Relaxed structures from a DFT study of these cases:
- an O vacancy with added S near the interface of amorphous HfO2 on amorphous SiO2
- an O vacancy near the interface of amorphous HfO2 on amorphous SiO2

They can include metastable forms and reference structures, such as a clean host or a free molecule. Learned potentials proposed many of the starting structures, and made any amorphous part.

A periodic cell (Hf40O149SSi35), relaxed in r2SCAN:
225
Lattice="11 0 0 0 11 0 0 0 24.3671" pbc="T T T"
O 3.862 5.86 0.017
O 7.015 3.647 0.082
Hf 7.992 7.371 0.14
Si 8.018 2.354 0.151
Hf 3.22 10.732 0.265
O 0.746 8.611 0.495
O 1.115 3.289 0.577
O 7.069 1.209 0.884
Hf 4.303 7.592 0.929
O 9.328 2.808 1.033
Hf 10.562 4.697 1.135
O 1.491 0.252 1.334
O 8.681 5.759 1.316
O 6.218 8.07 1.255
Hf 10.761 10.219 1.257
O 9.025 8.676 1.458
Hf 7.342 10.106 1.534
O 3.928 0.859 1.863
O 3.408 9.283 1.884
O 9.129 0.191 2.008
Hf 2.216 2.154 2.066
O 0.547 5.993 2.329
O 4.195 3.315 2.353
O 3.38 6.73 2.492
Hf 5.675 1.926 2.572
O 7.405 2.949 2.892
O 5.853 10.812 2.874
Hf 7.778 4.942 3.011
O 0.208 9.135 3.01
O 0.291 1.783 3.052
Hf 9.31 1.958 3.113
O 9.79 4.199 3.196
O 1.845 3.77 3.329
Hf 1.649 7.674 3.303
O 5.843 5.463 3.417
O 7.668 9.3 3.399
Hf 3.806 4.946 3.522
Hf 3.694 10.503 3.518
Hf 9.389 8.308 3.589
O 2.589 1.118 3.95
O 8.218 6.678 4.023
Hf 0.338 5.103 4.346
O 8.288 0.67 4.418
O 5.457 1.726 4.547
O 2.761 8.853 4.498
O 2.202 6.07 4.635
O 10.941 7.161 4.589
Hf 6.692 10.279 4.855
Hf 1.142 2.101 5.021
O 9.989 2.461 5.207
O 7.516 4.469 5.219
O 4.699 10.311 5.206
O 3.945 3.976 5.293
Hf 6.558 6.382 5.378
O 6.163 8.342 5.354
O 9.3 8.973 5.534
O 0.319 0.286 5.669
O 4.56 6.398 5.678
O 1.296 3.982 5.776
O 10.082 5.349 6.018
Hf 9.27 0.458 6.173
Hf 4.527 2.252 6.226
Hf 4.181 8.485 6.172
Hf 8.878 3.741 6.435
O 2.517 1.729 6.593
Hf 2.827 5.283 6.577
Hf 9.863 7.317 6.609
O 7.385 10.709 6.723
O 7.84 6.685 6.993
O 8.449 1.923 7.24
O 0.59 8.233 7.246
O 2.939 9.93 7.162
Hf 1.004 10.218 7.184
O 4.959 0.692 7.497
O 6.04 2.942 7.472
O 3.198 7.116 7.554
O 9.984 10.459 7.84
O 3.488 3.808 7.939
O 1.212 5.619 7.889
O 5.107 8.836 7.926
O 0.134 2.962 7.97
Hf 6.837 1.015 8.24
O 8.9 4.44 8.316
Hf 1.96 2.316 8.507
O 5.604 5.78 8.504
O 1.182 0.41 8.809
O 9.7 6.879 8.864
Hf 1.664 7.426 8.928
Hf 4.042 10.51 8.915
Hf 10.819 4.607 9.03
Hf 7.718 6.112 9.027
Hf 5.264 3.876 9.149
Hf 4.731 7.477 9.357
O 3.064 8.853 9.523
O 6.096 10.519 9.546
O 3.528 1.524 9.584
O 8.502 1.009 9.693
O 6.797 7.717 9.761
Hf 10.229 10.747 9.831
O 0.405 8.898 9.895
O 6.09 2.15 10.037
O 7.083 4.457 10.055
O 1.438 3.531 10.194
O 3.096 6.465 10.176
O 0.611 6.106 10.327
Hf 8.053 2.764 10.654
O 9.015 9.276 10.683
O 9.878 3.681 10.773
Hf 10.286 7.591 10.898
Hf 7.003 9.421 10.921
O 10.808 0.952 11.27
O 8.582 6.42 11.323
O 4.984 8.413 11.294
O 4.027 10.736 11.311
S 4.322 4.227 11.504
Hf 4.172 1.765 11.551
Hf 0.394 2.738 11.731
Hf 2.218 5.684 11.798
Si 4.149 9.432 12.252
O 7.267 10.832 12.263
O 0.81 7.225 12.396
O 2.329 1.808 12.459
O 7.86 2.387 12.526
Si 8.228 6.835 12.845
O 7.134 8.057 12.814
O 0.901 4.455 12.918
O 2.72 9.095 12.916
O 5.43 1.544 13.03
Si 6.992 1.153 13.141
O 9.599 7.625 13.301
O 3.242 6.342 13.388
O 5.165 9.639 13.533
O 0.361 2.402 13.915
O 7.763 5.723 13.88
Si 0.121 7.256 13.871
Si 1.706 1.485 13.957
Si 6.241 8.598 14.129
O 1.299 10.946 14.101
Si 1.962 9.494 14.298
O 9.518 3.96 14.548
Si 0.148 4.222 14.475
Si 4.239 6.202 14.63
O 5.479 7.282 14.642
O 7.468 0.897 14.663
O 4.832 4.685 14.744
O 0.133 5.914 14.7
O 0.754 8.492 14.668
O 2.808 1.903 15.027
Si 8.296 4.824 15.142
O 7.317 9.293 15.126
O 3.027 9.502 15.497
O 7.094 3.922 15.744
Si 7.871 10.745 15.693
O 0.753 3.897 15.963
Si 5.497 3.92 16.02
O 3.492 6.468 16.055
O 9.45 10.866 16.085
O 4.987 2.399 16.268
O 8.765 5.843 16.322
Si 3.467 1.908 16.505
O 0.469 1.387 16.862
Si 3.45 9.9 16.994
O 7.185 0.019 17.117
O 3.279 0.482 17.212
Si 1 2.91 17.211
O 5.021 9.673 17.187
Si 10.136 0.599 17.375
O 2.603 2.911 17.434
O 4.975 4.704 17.356
Si 4.218 6.136 17.466
O 5.423 7.163 17.749
Si 8.949 5.78 17.928
O 2.631 9.01 18.047
O 9.239 1.737 18.128
Si 6.226 10.207 18.097
O 8.851 4.253 18.406
O 10.294 6.536 18.411
O 10.437 10.505 18.535
O 0.274 3.334 18.599
O 3.134 6.405 18.636
O 7.764 6.482 18.716
O 6.951 8.933 18.777
Si 6.496 7.395 18.918
Si 9.718 3.039 18.975
Si 2.655 7.868 19.193
O 5.88 0.202 19.319
Si 10.656 7.243 19.824
O 1.18 7.725 19.755
Si 9.859 10.186 20.023
O 9.783 8.576 20.152
O 8.392 10.819 20.252
O 5.895 7.015 20.364
O 3.661 8.38 20.373
Si 6.926 0.438 20.534
O 9.505 2.878 20.58
O 7.054 2.023 20.771
O 10.429 6.176 21.034
O 10.854 10.861 21.121
Si 4.673 7.503 21.298
Si 8.216 2.815 21.566
O 3.807 6.251 21.829
O 6.294 10.766 21.844
O 7.667 4.281 21.966
O 0.972 7.523 22.525
O 5.361 8.387 22.481
Si 0.354 0.286 22.593
O 0.893 1.835 22.604
Si 10.605 6.588 22.602
O 5.117 4.187 22.746
O 2.507 4.075 22.808
O 1.673 10.259 22.944
O 8.495 2.036 22.983
Si 3.786 5.09 22.971
Si 6.084 9.736 23.037
O 9.349 7.446 23.104
Si 6.619 4.601 23.173
Si 1.853 2.779 23.535
Si 1.561 8.638 23.493
O 6.718 6.13 23.607
O 10.773 5.366 23.656
O 7.46 9.405 23.841
O 10.347 10.934 23.775
O 3.135 8.578 23.865
O 2.97 1.783 24.164
O 5.148 10.395 24.181

A periodic cell (Hf40O149SSi35, charge +3, net moment 1 μB), relaxed in r2SCAN:
225
Lattice="11 0 0 0 11 0 0 0 24.3671" pbc="T T T"
Si 7.962 2.356 0.131
O 6.987 3.66 0.078
Hf 8.007 7.357 0.071
Hf 3.242 10.782 0.167
O 0.676 8.705 0.436
O 1.147 3.275 0.566
Hf 4.315 7.632 0.819
O 7.018 1.243 0.927
O 9.288 2.795 1.009
Hf 10.557 4.651 1.071
O 1.576 0.264 1.236
O 6.228 8.037 1.192
Hf 10.769 10.34 1.239
O 8.707 5.837 1.428
O 9.026 8.704 1.353
Hf 7.25 10.07 1.453
O 3.946 0.884 1.827
O 3.319 9.234 1.901
O 9.028 0.13 1.971
Hf 2.203 2.102 2.015
O 0.651 5.873 2.254
O 4.178 3.389 2.443
O 3.474 6.711 2.453
Hf 5.653 1.958 2.563
O 0.197 1.535 2.902
O 7.37 3.02 2.944
O 0.234 9.138 2.919
O 5.807 10.758 2.88
Hf 9.227 1.895 3.027
Hf 7.898 4.984 3.142
O 9.821 4.133 3.174
Hf 1.704 7.697 3.173
Hf 9.365 8.29 3.345
O 7.554 9.126 3.279
O 1.626 3.505 3.487
Hf 3.738 10.455 3.455
Hf 4.017 5.077 3.597
O 5.983 5.511 3.626
O 2.537 0.984 3.869
Hf 0.386 5.043 4.225
O 8.154 0.607 4.329
O 8.388 6.669 4.267
O 10.978 7.146 4.361
O 5.34 1.649 4.504
O 2.764 8.756 4.521
O 2.223 5.961 4.603
Hf 6.679 10.112 4.78
Hf 1.087 1.917 4.896
O 9.995 2.3 5.103
O 4.683 10.197 5.223
O 3.919 3.885 5.298
O 9.304 9.107 5.264
O 7.674 4.444 5.395
O 6.167 8.197 5.449
O 0.281 0.118 5.568
O 4.487 6.333 5.563
Hf 6.591 6.233 5.659
O 1.318 3.84 5.803
O 10.239 5.303 5.941
Hf 9.22 0.322 6.004
Hf 9.906 7.338 6.144
Hf 4.178 8.388 6.125
Hf 4.444 2.107 6.181
O 2.438 1.533 6.522
Hf 9.123 3.615 6.469
Hf 2.875 5.217 6.539
O 7.324 10.634 6.66
O 8.146 6.837 7.002
O 8.479 1.816 7.146
O 0.508 8.129 7.102
Hf 0.881 10.172 7.164
O 6.039 2.799 7.344
O 4.893 0.568 7.544
O 2.778 9.601 7.462
O 3.383 6.936 7.641
O 0.158 3.155 7.663
O 9.875 10.326 7.735
O 3.512 3.655 7.856
O 1.309 5.612 7.929
O 5.991 5.729 7.862
O 5.142 8.778 7.921
Hf 6.842 0.92 8.143
Hf 1.919 2.246 8.422
O 8.967 4.296 8.384
O 0.9 0.517 8.672
Hf 1.702 7.519 8.723
Hf 5.369 3.937 8.86
Hf 7.894 6.08 8.872
Hf 4.101 10.349 8.961
Hf 10.937 4.633 9.094
O 9.891 6.557 9.218
Hf 4.926 7.353 9.279
O 3.368 1.316 9.488
O 8.449 1.117 9.618
O 6.16 10.472 9.569
O 6.938 7.589 9.743
O 3.228 8.415 9.743
O 0.449 8.984 9.68
Hf 10.141 10.804 9.713
O 4.218 5.437 9.905
O 5.92 2.283 9.986
O 7.01 4.589 9.998
O 1.318 3.39 10.052
O 1.146 6.359 10.439
Hf 8.09 2.92 10.528
O 9.089 9.273 10.666
O 9.909 3.787 10.845
Hf 10.38 7.653 10.84
Hf 7.071 9.352 10.98
O 10.792 0.972 11.143
O 5.13 8.38 11.243
O 3.977 10.683 11.238
Hf 4.227 1.744 11.326
S 4.038 4.631 11.389
Hf 0.359 2.665 11.803
O 8.862 6.658 11.764
Si 4.173 9.351 12.154
O 7.29 10.862 12.194
O 2.464 2.083 12.328
Hf 1.913 5.911 12.346
O 7.888 2.432 12.366
O 0.423 7.312 12.652
O 5.45 1.631 12.823
O 2.79 8.777 12.801
O 7.123 8.156 12.936
Si 7.014 1.222 13.024
O 0.812 4.513 13.223
Si 8.26 6.997 13.207
O 5.109 9.71 13.448
O 0.397 2.031 13.72
O 3.153 6.32 13.744
Si 1.917 1.544 13.825
O 2.058 10.959 13.854
O 7.637 5.779 14.04
O 9.359 7.782 14.125
Si 10.936 7.55 14.228
Si 6.159 8.723 14.188
Si 2.204 9.424 14.221
O 7.436 1.033 14.563
O 9.554 4.208 14.7
O 5.417 7.409 14.719
O 0.767 8.834 14.663
Si 0.118 4.602 14.785
O 4.921 4.761 14.914
Si 4.284 6.255 14.895
O 2.834 2.189 14.95
O 0.313 6.212 15.029
O 7.167 9.483 15.173
Si 8.225 4.934 15.308
O 3.191 9.177 15.453
Si 7.761 10.93 15.685
O 7.131 3.914 15.908
O 0.77 3.876 16.04
O 9.33 10.951 16.096
Si 5.53 3.914 16.181
O 5.003 2.391 16.289
O 3.572 6.472 16.32
Si 3.472 1.903 16.418
O 8.674 5.97 16.47
O 3.26 0.377 16.845
O 0.422 1.352 16.872
Si 3.498 9.793 16.922
O 7.006 0.261 17.063
O 5.046 9.591 17.236
Si 1.005 2.83 17.275
Si 10.063 0.613 17.395
O 2.605 2.774 17.47
O 4.99 4.627 17.547
Si 4.356 6.116 17.693
O 5.649 7.06 17.811
O 2.654 9.026 18.05
Si 6.261 10.242 18.049
Si 8.995 5.841 18.056
O 9.198 1.766 18.154
O 8.918 4.292 18.443
O 10.39 6.575 18.406
O 7.178 8.997 18.537
O 10.319 10.493 18.536
O 0.295 3.272 18.658
O 3.318 6.497 18.863
Si 9.722 3.038 19.016
O 7.921 6.538 19.003
Si 6.678 7.516 18.954
Si 2.708 7.962 19.273
O 5.848 0.081 19.359
Si 10.717 7.273 19.836
O 1.227 7.785 19.79
Si 9.807 10.181 20.049
O 9.817 8.575 20.206
O 5.995 7.397 20.405
O 8.324 10.745 20.365
O 3.641 8.538 20.485
Si 6.861 0.39 20.579
O 9.476 2.848 20.609
O 7.002 1.981 20.759
O 10.501 6.16 21.009
O 10.807 10.925 21.1
Si 4.689 7.612 21.315
Si 8.162 2.777 21.552
O 3.902 6.265 21.726
O 7.629 4.249 21.943
O 6.154 10.775 21.896
Si 0.34 0.361 22.55
O 1.012 7.501 22.546
O 0.906 1.899 22.557
Si 10.64 6.573 22.571
O 5.295 8.361 22.643
O 5.087 4.182 22.747
O 2.488 4.14 22.769
Si 3.787 5.136 22.891
O 1.647 10.315 22.881
O 8.415 1.996 22.978
Si 6.595 4.586 23.149
O 9.377 7.421 23.066
Si 6.073 9.72 23.076
Si 1.881 2.82 23.479
Si 1.517 8.707 23.453
O 10.754 5.336 23.629
O 6.734 6.112 23.578
O 10.364 0.063 23.778
O 7.496 9.396 23.782
O 3.093 8.689 23.85
O 3.015 1.816 24.087
O 3.831 5.941 24.29
O 5.234 10.327 24.346

A periodic cell (Hf40O149SSi35, charge +3, net moment 1 μB), relaxed in r2SCAN:
225
Lattice="11 0 0 0 11 0 0 0 24.3671" pbc="T T T"
Si 7.987 2.357 0.138
O 7.01 3.66 0.083
Hf 8.022 7.351 0.08
Hf 3.256 10.771 0.171
O 0.699 8.687 0.436
O 1.154 3.268 0.533
Hf 4.332 7.623 0.816
O 7.038 1.242 0.927
O 9.31 2.795 1.017
Hf 10.602 4.654 1.09
O 1.585 0.246 1.25
O 6.246 8.039 1.189
Hf 10.781 10.32 1.233
O 8.724 5.846 1.445
O 9.041 8.704 1.354
Hf 7.268 10.067 1.452
O 3.959 0.885 1.821
O 3.342 9.232 1.883
O 9.052 0.13 1.967
Hf 2.208 2.106 2
O 0.683 5.896 2.245
O 4.235 3.389 2.442
O 3.502 6.702 2.445
Hf 5.68 1.947 2.556
O 0.222 1.55 2.918
O 7.392 3.023 2.942
O 0.242 9.121 2.919
O 5.806 10.739 2.864
Hf 9.258 1.898 3.025
Hf 7.921 4.978 3.146
O 9.845 4.149 3.184
Hf 1.7 7.66 3.151
Hf 9.38 8.285 3.349
O 7.571 9.13 3.284
O 1.654 3.538 3.372
Hf 3.725 10.458 3.447
Hf 4.025 5.063 3.594
O 5.998 5.514 3.621
O 2.587 1.033 3.896
O 8.164 0.607 4.317
Hf 0.433 5.015 4.266
O 8.38 6.675 4.298
O 10.968 7.116 4.364
O 5.409 1.615 4.507
O 2.761 8.752 4.501
O 2.242 5.988 4.582
Hf 6.667 10.123 4.763
Hf 1.127 2.01 4.899
O 10.002 2.317 5.112
O 4.666 10.198 5.216
O 3.969 3.866 5.313
O 9.342 9.113 5.263
O 7.661 4.437 5.416
O 6.146 8.203 5.425
O 0.307 0.175 5.587
Hf 6.575 6.24 5.623
O 4.485 6.317 5.565
O 1.334 3.876 5.793
Hf 9.238 0.333 5.979
O 10.226 5.291 5.985
Hf 4.455 2.067 6.144
Hf 9.869 7.307 6.137
Hf 4.147 8.367 6.09
O 2.455 1.572 6.537
Hf 9.11 3.606 6.484
Hf 2.816 5.144 6.516
O 7.328 10.606 6.648
O 8.102 6.825 7.017
O 8.452 1.797 7.126
O 0.479 8.084 7.107
Hf 0.854 10.131 7.134
O 6.043 2.765 7.348
O 2.766 9.585 7.417
O 4.89 0.549 7.538
O 3.345 6.908 7.638
O 9.861 10.34 7.728
O 0.043 3.021 7.895
O 3.502 3.672 7.919
O 5.924 5.739 7.932
O 5.126 8.766 7.909
O 1.302 5.561 8.023
Hf 6.844 0.867 8.121
Hf 1.872 2.228 8.409
O 8.887 4.28 8.407
O 0.942 0.445 8.661
Hf 1.672 7.488 8.723
Hf 5.367 3.899 8.817
Hf 7.865 6.071 8.885
Hf 4.043 10.338 8.931
Hf 10.891 4.574 9.115
O 9.866 6.532 9.242
Hf 4.904 7.348 9.228
O 3.338 1.275 9.492
O 8.416 1.113 9.614
O 6.104 10.465 9.593
O 6.909 7.593 9.745
O 3.206 8.407 9.721
O 0.412 8.986 9.665
Hf 10.146 10.818 9.692
O 5.864 2.301 10.033
O 6.967 4.587 10.03
O 1.374 3.424 10.115
O 4.21 5.397 10.086
Hf 8.077 2.925 10.512
O 1.161 6.447 10.534
O 9.05 9.302 10.647
Hf 10.328 7.684 10.822
O 9.898 3.786 10.875
Hf 7.03 9.34 10.986
O 10.813 1.012 11.107
S 3.569 4.447 11.19
Hf 4.24 1.637 11.318
O 5.091 8.319 11.262
O 3.921 10.616 11.265
Hf 0.367 2.692 11.817
O 8.847 6.681 11.804
Si 4.13 9.278 12.169
O 7.257 10.839 12.22
O 2.505 2.128 12.326
O 7.875 2.419 12.348
Hf 1.831 6.136 12.453
O 0.307 7.467 12.685
O 5.44 1.61 12.845
O 2.725 8.712 12.836
Si 7.009 1.219 13.027
O 7.1 8.155 12.956
O 0.836 4.578 13.213
Si 8.228 6.993 13.241
O 5.049 9.657 13.47
O 3.387 6.26 13.585
O 0.442 2.055 13.729
Si 1.964 1.574 13.821
O 2.112 10.982 13.809
O 7.614 5.748 14.044
O 9.283 7.766 14.233
Si 6.152 8.732 14.213
Si 2.17 9.457 14.242
Si 10.867 7.644 14.278
O 7.458 1.067 14.564
O 9.597 4.261 14.67
O 0.705 8.933 14.701
Si 0.156 4.661 14.771
O 5.478 7.404 14.798
O 5.019 4.72 14.911
Si 4.377 6.207 14.858
O 2.874 2.206 14.956
O 0.404 6.288 14.971
O 7.161 9.529 15.166
Si 8.245 4.921 15.306
O 3.151 9.187 15.469
Si 7.776 10.963 15.686
O 7.192 3.876 15.939
O 0.793 3.942 16.037
O 9.348 10.974 16.089
Si 5.587 3.89 16.206
O 3.568 6.398 16.241
O 5.024 2.38 16.335
Si 3.481 1.92 16.437
O 8.709 5.959 16.457
O 3.217 0.398 16.856
O 0.426 1.403 16.853
Si 3.487 9.818 16.927
O 7.035 0.291 17.071
O 5.047 9.66 17.196
Si 1.011 2.878 17.266
Si 10.082 0.639 17.389
O 2.611 2.815 17.466
O 5.036 4.646 17.544
Si 4.333 6.112 17.65
O 5.58 7.115 17.791
Si 6.261 10.277 18.039
Si 8.988 5.841 18.052
O 2.669 9.03 18.055
O 9.215 1.782 18.157
O 10.38 6.574 18.411
O 8.903 4.3 18.465
O 7.154 9.012 18.518
O 10.35 10.512 18.521
O 0.296 3.315 18.646
O 3.27 6.476 18.803
O 7.879 6.548 18.94
Si 6.643 7.532 18.922
Si 9.73 3.055 19.023
Si 2.704 7.946 19.261
O 5.851 0.109 19.354
Si 10.712 7.275 19.838
O 1.221 7.789 19.781
Si 9.821 10.188 20.03
O 9.81 8.582 20.18
O 8.338 10.76 20.326
O 5.997 7.388 20.386
O 3.645 8.507 20.469
Si 6.877 0.4 20.57
O 9.498 2.852 20.615
O 7.023 1.989 20.765
O 10.495 6.167 21.013
O 10.819 10.912 21.093
Si 4.701 7.599 21.309
Si 8.184 2.781 21.561
O 3.921 6.247 21.712
O 7.651 4.253 21.95
O 6.185 10.765 21.882
Si 0.356 0.347 22.543
O 0.921 1.884 22.533
O 1.022 7.496 22.537
Si 10.646 6.574 22.578
O 5.313 8.358 22.625
O 2.509 4.123 22.747
O 5.108 4.173 22.75
Si 3.803 5.122 22.884
O 1.661 10.302 22.877
O 8.44 1.998 22.983
O 9.386 7.43 23.067
Si 6.091 9.716 23.067
Si 6.613 4.584 23.155
Si 1.536 8.694 23.449
Si 1.893 2.806 23.458
O 10.762 5.343 23.64
O 6.745 6.111 23.584
O 10.381 0.05 23.772
O 3.113 8.675 23.84
O 7.511 9.392 23.781
O 3.02 1.801 24.076
O 3.838 5.935 24.277
O 5.247 10.33 24.328

A periodic cell (Hf40O149SSi35, charge +1, net moment 1 μB), relaxed in r2SCAN:
225
Lattice="11 0 0 0 11 0 0 0 24.3671" pbc="T T T"
Si 7.966 2.383 0.147
O 7.009 3.698 0.054
Hf 8.041 7.369 0.108
Hf 3.293 10.807 0.174
O 1.178 3.275 0.52
O 0.729 8.769 0.494
Hf 4.335 7.657 0.833
O 7.011 1.281 0.927
O 9.297 2.815 1.014
Hf 10.603 4.647 1.112
O 1.63 0.3 1.22
O 6.255 8.04 1.18
Hf 10.808 10.431 1.317
O 8.728 5.856 1.447
O 9.041 8.732 1.365
Hf 7.261 10.101 1.462
O 3.984 0.928 1.818
O 3.392 9.294 1.869
O 9.012 0.163 1.963
Hf 2.23 2.139 2.012
O 0.675 5.912 2.234
O 3.493 6.752 2.437
O 4.198 3.425 2.457
Hf 5.665 1.991 2.621
O 0.175 1.464 2.862
O 7.384 3.057 2.947
O 0.234 9.182 2.946
O 5.825 10.796 2.893
Hf 9.238 1.919 3.049
O 9.843 4.154 3.178
Hf 7.929 5.014 3.183
Hf 1.686 7.698 3.161
O 1.553 3.51 3.349
O 7.552 9.149 3.277
Hf 9.37 8.324 3.361
Hf 3.742 10.494 3.463
Hf 4.053 5.128 3.616
O 6.017 5.55 3.616
O 2.554 1.044 3.868
O 8.166 0.631 4.329
Hf 0.428 5.042 4.263
O 8.414 6.705 4.294
O 10.983 7.164 4.356
O 2.239 6.013 4.547
O 2.765 8.796 4.469
O 5.354 1.687 4.552
Hf 6.682 10.123 4.802
Hf 1.123 2.017 4.914
O 10.006 2.34 5.105
O 4.691 10.209 5.205
O 3.918 3.897 5.26
O 9.309 9.149 5.263
O 7.699 4.469 5.405
O 6.17 8.202 5.435
O 4.506 6.315 5.545
O 0.288 0.194 5.59
Hf 6.589 6.245 5.7
O 1.314 3.901 5.761
Hf 9.222 0.364 6.015
O 10.231 5.343 5.963
Hf 9.893 7.358 6.146
Hf 4.156 8.383 6.096
Hf 4.44 2.178 6.241
O 2.415 1.582 6.548
Hf 9.149 3.644 6.506
Hf 2.797 5.17 6.517
O 7.322 10.668 6.666
O 8.143 6.897 7.025
O 8.438 1.857 7.128
O 0.487 8.153 7.112
Hf 0.887 10.199 7.155
O 5.988 2.857 7.428
O 2.795 9.695 7.38
O 4.889 0.585 7.527
O 3.225 7.02 7.465
O 9.868 10.359 7.734
O 3.474 3.646 7.829
O 6.012 5.745 7.849
O 0.046 3.062 7.887
O 5.104 8.768 7.881
O 1.278 5.559 7.968
Hf 6.815 0.977 8.151
Hf 1.87 2.271 8.445
O 8.911 4.332 8.399
O 0.928 0.481 8.71
Hf 1.673 7.476 8.704
Hf 7.878 6.099 8.884
Hf 4.074 10.362 8.921
Hf 5.274 4.042 8.982
Hf 10.896 4.6 9.149
O 9.884 6.561 9.242
Hf 4.9 7.37 9.302
O 3.357 1.341 9.499
O 6.146 10.467 9.547
O 8.429 1.124 9.62
O 4.08 5.587 9.684
O 3.194 8.447 9.681
O 0.431 8.964 9.698
Hf 10.132 10.778 9.713
O 6.919 7.602 9.768
O 5.912 2.291 10.014
O 6.979 4.631 10.038
O 1.343 3.428 10.17
O 1.136 6.333 10.43
Hf 8.011 2.916 10.538
O 9.077 9.25 10.669
O 9.863 3.739 10.87
Hf 10.406 7.631 10.868
Hf 7.056 9.359 10.949
O 10.749 0.909 11.187
O 3.978 10.666 11.212
O 5.101 8.363 11.264
Hf 4.179 1.743 11.351
S 4.141 4.338 11.652
Hf 0.312 2.617 11.805
O 8.87 6.615 11.753
Hf 2.017 5.715 12.19
Si 4.169 9.368 12.156
O 7.308 10.846 12.195
O 2.354 1.863 12.346
O 7.829 2.43 12.386
O 0.506 7.19 12.638
O 2.775 8.882 12.826
O 5.413 1.548 12.853
O 7.16 8.151 12.93
Si 6.986 1.192 13.024
O 0.842 4.442 13.168
Si 8.293 6.987 13.191
O 5.134 9.713 13.438
O 3.131 6.367 13.639
O 0.319 2.097 13.786
Si 1.796 1.469 13.861
O 7.656 5.788 14.046
O 1.726 10.894 14.04
O 9.434 7.743 14.08
Si 0.001 7.395 14.194
Si 6.171 8.706 14.157
Si 2.166 9.388 14.267
O 7.436 0.999 14.566
O 9.519 4.107 14.642
Si 0.104 4.45 14.709
O 5.407 7.393 14.663
O 4.879 4.764 14.849
Si 4.245 6.263 14.799
O 0.851 8.609 14.765
O 2.799 2.094 14.935
O 0.265 6.049 15.013
O 7.157 9.444 15.189
Si 8.24 4.894 15.275
O 3.245 9.247 15.445
Si 7.746 10.898 15.687
O 7.101 3.92 15.87
O 0.723 3.78 16.021
Si 5.499 3.925 16.112
O 9.31 10.914 16.129
O 4.984 2.399 16.23
O 3.553 6.491 16.241
Si 3.464 1.892 16.396
O 8.732 5.89 16.46
O 3.299 0.391 16.918
O 0.432 1.286 16.908
Si 3.494 9.804 16.938
O 6.974 0.24 17.057
Si 0.999 2.781 17.268
O 5.02 9.558 17.32
Si 10.061 0.566 17.42
O 2.602 2.774 17.445
O 4.95 4.632 17.477
Si 4.343 6.133 17.61
O 5.663 7.042 17.74
Si 9.017 5.795 18.05
O 2.595 9.028 18.02
Si 6.26 10.228 18.071
O 9.206 1.729 18.181
O 10.402 6.529 18.441
O 8.924 4.255 18.475
O 7.185 8.979 18.533
O 10.322 10.453 18.564
O 0.306 3.236 18.657
O 3.318 6.512 18.792
Si 6.674 7.487 18.905
Si 9.739 3.004 19.035
O 7.918 6.513 18.951
Si 2.702 7.963 19.239
O 5.876 0.078 19.382
O 1.24 7.757 19.801
Si 10.731 7.241 19.865
Si 9.82 10.151 20.083
O 9.828 8.544 20.226
O 5.979 7.348 20.346
O 3.662 8.548 20.423
O 8.336 10.715 20.385
Si 6.891 0.4 20.594
O 9.521 2.827 20.631
O 7.052 1.992 20.738
O 10.534 6.149 21.053
O 10.813 10.902 21.131
Si 4.698 7.628 21.277
Si 8.195 2.783 21.566
O 3.891 6.299 21.707
O 7.665 4.263 21.922
O 6.183 10.831 21.924
O 0.939 1.901 22.525
Si 0.366 0.364 22.573
Si 10.66 6.586 22.615
O 1.022 7.526 22.593
O 5.33 8.405 22.567
O 2.524 4.151 22.741
O 5.125 4.232 22.7
Si 3.81 5.163 22.876
O 1.672 10.324 22.884
O 8.422 2.007 22.99
Si 6.631 4.625 23.127
O 9.398 7.445 23.079
Si 6.112 9.734 23.073
Si 1.921 2.821 23.45
O 6.779 6.151 23.54
Si 1.541 8.733 23.496
O 10.768 5.348 23.661
O 10.403 0.093 23.814
O 3.13 8.7 23.838
O 7.529 9.405 23.775
O 3.07 1.821 24.023
O 3.865 5.963 24.271
O 5.278 10.324 24.348
